Calculated properties

r²SCAN predicts that ThMn2SiC (space group Cmcm) has a calculated density of 8.08 g cm⁻³, a decomposition energy (negative if stable) of -65 meV/atom, an atomisation energy per atom of 5.45 eV per atom and a DOS at the Fermi level of 0.12 per eV per atom.
r²SCAN gives Tl3CrWCl9 (space group R3m) a net spin moment of 0.43 μ_B/atom.
HSE06 predicts that trigonal ordered GaSe0.5S0.5 (space group P-3m1) has a calculated smallest direct band-gap energy Eg,dir of 2.27 eV.
r²SCAN predicts that rhombohedral YLuCl6 (space group R3) has a clamped-ion permittivity ε∞ computed with the r2SCAN functional of 2.70.